Calculated properties

r2SCAN+rVV10 run on H-covered 3C-SiC(001)-2×1, band of the bend of SiH bonded to two C and Si (the lower in wavenumber of 2 such; one mode per cell) at the reacting site after the step CH3(g) + H* → CH4(g) (at a surface Si atom), cell area 1.5 nm² (remark: the product may have lower forms; less sure, as it couples to atoms that were held) finished: harmonic normal-mode frequency = 653 1/cm, harmonic vibrational frequency upon H-to-D isotopic substitution = 498 1/cm
r2SCAN+rVV10 run on SiH4 on the clean rutile TiO2(110) surface, adsorbed as the whole molecule, 0.87 per square nanometre (remark: at best metastable, as a reacted form is lower in r2SCAN+rVV10) finished: sum of the net atomic Bader charges over the adsorbate = 0.06 e, ΔE_vac on adsorption = -0.39 eV
ωB97M-V/SMD//B3LYP-D4 with 12 explicit outer waters run on loss of H⁺ from the neutral complex [TaCl(OH)4(H2O)] to give [TaOCl(OH)3(H2O)]⁻ in water (remark: this method missed its lab check; the method's mean absolute error on like measurements is 1.6 log units) finished: acid ionization constant (pK_a) at 25 °C = 3.5, ΔG°_rxn(25 °C) = 20.0 kJ/mol
detailed balance with unit sticking on optB88-vdW//rev-vdW-DF2 run on adsorbed MoOBr2 on the Mo–Si-terminated t-MoSi2(110) surface (t = tetragonal) (remark: the same calculation in rev-vdW-DF2 missed its lab check on binding energies) finished: lg(k_des/s⁻¹) at T = 200 °C = -31.1, lg(k_des/s⁻¹) at T = 300 °C = -22.3, lg(k_des/s⁻¹) at T = 400 °C = -16.1
PBE0-D3(BJ) run on gas-phase reaction GaF2(OH) → GaF2 + OH finished: interatomic distance from gallium to the oxygen atom of the leaving ligand in the reactant = 1.748 Å, total bond order to the leaving ligand (Wiberg-Mayer analysis) = 0.92, relaxed stretching force constant of the bond being broken = 425 N/m, total Bader charge of the departing ligand in the reactant complex = -0.59 e, electronic dissociation energy to frozen fragments = 411 kJ/mol
DFT-r2SCAN run on amorphous oxide of In and Ga in the atomic ratio 3:1, Ga atom (bonded to 4 O at 1.83 to 1.88 Å), defect-free, melt-quenched sample 4 (remark: such values missed their lab check; a learned potential made the glass) finished: quadrupole interaction constant C_Q of the ⁷¹Ga nucleus = 14.1 MHz, asymmetry parameter η of the electric field gradient tensor = 0.58
HSE06 on r2SCAN geometries run on amorphous InGaZnO4 (cooled at 3 K/ps), Zn atom (bonded to 4 O; 2.42 Å from the defect) (the higher in coupling of 2 such) at interstitial H (charge +1; as a hydroxyl; nearest metals In at 2.3 Å, Zn at 2.4 Å, Zn at 2.4 Å, Ga at 2.7 Å and In at 2.8 Å) (remark: such values missed their lab check; a learned potential made the glass; includes a lasting rearrangement of the glass) finished: ⁶⁷Zn quadrupole coupling constant (C_Q) = 20.4 MHz
DFT-r2SCAN run on amorphous oxide with a metal composition of In:Ga:Zn = 3:1:1, O vacancy (charge +1; the missing O was bonded to 2 In and 1 Zn; nearest metals In at 1.5 Å, In at 2.5 Å, Zn at 2.7 Å, Ga at 3.2 Å and In at 3.5 Å) (remark: not checked against measurements; a learned potential made the glass; this form is never the stable one in HSE06) finished: standard deviation of the full EPR spectrum due to In, Ga and H hyperfine splittings = 656.6 mT, root-mean-square width of the entire electron spin resonance spectrum arising from indium, gallium and hydrogen hyperfine interactions (neglecting the nucleus that broadens it most) = 15.2 mT, participation ratio P of the spin distribution (~170-atom cell, whole cell = 1) = 0.027
HSE06-D3//r2SCAN+rVV10 run on amorphous Al2O3 with 7.2 F per nm², with adsorbed F2, adsorbed as the whole molecule, 0.90 per square nanometre (remark: not checked against measurements; one small patch, and a learned potential made the glass; the surface is metastable, as it has a lower form; at best metastable, as a reacted form is lower in r2SCAN+rVV10) finished: adsorption energy, negative when adsorption is favourable = -0.07 eV
DLPNO-CCSD(T)/CBS//B3LYP-D4 plus ωB97M-V/SMD solvation run on the aqueous reaction NH2OH + Si(OH)(NHSiH3)3 → Si(OH)(ONH2)(NHSiH3)2 + SiH3(NH2), undissociated molecules at 1 mol/L in pure water, no explicit solvent (remark: checked against only a few measurements) finished: free energy of reaction ΔGr (T = 25 °C) = -25.6 kJ/mol
transition-state theory on r2SCAN+rVV10 run on W(110) (clean surface), reaction HfCl4 → HfCl3* + Cl* at a full inhibitor layer of isopropanol (bound by iPrOH → C3H7O* + ½ H2; 4.0 per nm²), less one molecule per cell,, 1.48 nm² supercell, gas pressure 10 Pa (remark: not checked against measurements; an unconfirmed saddle; with estimated vibrations) finished: log10 of net reaction events per site per second at 150 °C, disregarding competing reactions = 4.2, log10 of net reaction events per site per second at 250 °C, disregarding competing reactions = 4.1, log10 of net reaction events per site per second at 350 °C, disregarding competing reactions = 4.1
PBE0-D3(BJ)//ωB97X-D3(BJ) run on removal of NH2 from gaseous SiH(NH2)3 to leave SiH(NH2)2 (remark: not checked against measurements) finished: 0 K bond dissociation energy = 4.53 eV
r2SCAN+rVV10//rev-vdW-DF2 run on the reaction CH3NH* → CH3* + NH* on Ni/Si-terminated NiSi(010) (axes b < a < c) (remark: not checked against measurements) finished: reaction energy for separately adsorbed reactants and products = -1.04 eV
DFT-PBEsol run on wurtzite GaN alloyed with Zn and Zr at 8.33% and 8.33% of the cation sites, respectively, (0001) film, equibiaxial strain 0%, one SQS realization, cell contents Ga40Zn4Zr4N48 (remark: not checked against measurements) finished: longitudinal wave velocity along the c axis at constant electric displacement = 7.37 km/s
ωB97M-V//ωB97X-D3(BJ) run on the gas-phase dissociation Mo(C6H6)(CO)⁺ → Mo(CO) + C6H6⁺ (remark: not checked against measurements; the double hybrid and the other functionals disagree) finished: ΔE_diss(0 K) = 5.49 eV
CCSD(T)//ωB97X-D3(BJ) run on gas-phase electron–GeClBr collision process yielding the GeBr⁺ fragment ion, a neutral Cl atom and 2 free electrons (remark: not checked against measurements) finished: thermochemical threshold Eth(0 K) = 11.27 eV
DFT-PBEsol run on P42/nmc tetragonal ZrO2:(La,F), La on 3.12% of cation sites, F on 1.56% of anion sites, σ = 0, single SQS configuration, Zr31LaO63F (remark: not checked against measurements) finished: pseudocubic lattice parameter, shortest axis = 5.090 Å, length of the middle pseudocubic axis = 5.092 Å, longest cell edge in the pseudocubic setting = 5.199 Å
LAK on r2SCAN geometries run on amorphous oxide of In and Ga in the atomic ratio 1:5, Ga atom (neighbours O at 1.78, 1.81 and 1.84 Å; nearest metal Ga at 2.82 Å; 1.47 Å from the defect) at an O vacancy (charge +1; the missing O was bonded to 1 In and 2 Ga; nearest metals Ga at 1.5 Å, Ga at 2.0 Å, In at 2.5 Å, Ga at 3.3 Å and Ga at 3.6 Å) (remark: not checked against measurements; a learned potential made the glass; the isotropic part lacks core polarization; this form is never the stable one in HSE06) finished: A_iso(⁶⁹Ga) = 534 MHz, ⁶⁹Ga principal HFCC (smallest in magnitude) = 479 MHz, ⁶⁹Ga HFC tensor principal value of intermediate magnitude = 483 MHz, largest-magnitude principal component of the gallium-69 hyperfine interaction = 642 MHz
RPBE run on H2S/Rh(111), clean surface, adsorbed as the whole molecule, 1.01 per square nanometre (remark: at best metastable, as a reacted form is lower in r2SCAN+rVV10) finished: shortest adsorbate–surface S–Rh distance = 2.29 Å
r2SCAN+rVV10 run on one Sc atom on free-standing monolayer 1H-WSe2 with one W vacancy, where it lands from above (remark: this method missed its lab check) finished: height above the mid-plane of the sheet = 2.64 Å
PBE0-D3(BJ)//ωB97X-D3(BJ) run on gas-phase electron-impact dissociative ionization W(C6H6)(CO)3 + e⁻ → C6H6⁺ + W(CO)3 + 2e⁻ (remark: not checked against measurements) finished: thermochemical threshold Eth(0 K) = 12.36 eV
optB86b-vdW run on monolayer MoS2 on a polar monolayer of α-In2Se3-type Ga2S3, 2×2 on √3×√3 cells, rotated by 30°, the polar layer strained to fit, the polar layer's dipole away from MoS2, which lies on its sixfold side (remark: not checked against measurements) finished: ΔEv (MoS2 edge minus polar-layer edge) = 0.900 eV, Ev of MoS2 (vacuum level below the polar layer set to zero) = -4.713 eV
DFT-r2SCAN run on Si at the Ru(0001)/β-Si3N4(0001) coincidence interface, 1 solute per 1.58 nm², 25:3 surface unit cell match, twist angle 30°, Si3N4 strain 2.6% and 2.6% (remark: this method missed its lab check; an idealized interface, with no sites tried inside the Si3N4; includes a transfer of charge that parted faces wouldn't have) finished: change in ideal work of separation per segregant atom, Rice-Wang thermodynamic model, segregant on the Si3N4 fracture surface (negative if embrittling) = 1.62 eV, change in work of separation per unit area, solute on the Si3N4 fracture surface = 0.16 J/m²
r2SCAN+rVV10 run on Ce:HfO2 in the non-polar Pbcn phase, 6.25% Ce on cation sites, Hf30Ce2O64 SQS supercell, one configuration, matched to the polar phase's (111) plane at +1% biaxial strain, own lowest-energy orientation (remark: not checked against measurements) finished: pseudocubic lattice parameter, shortest axis = 5.023 Å, length of the middle pseudocubic axis = 5.195 Å, longest cell edge in the pseudocubic setting = 5.491 Å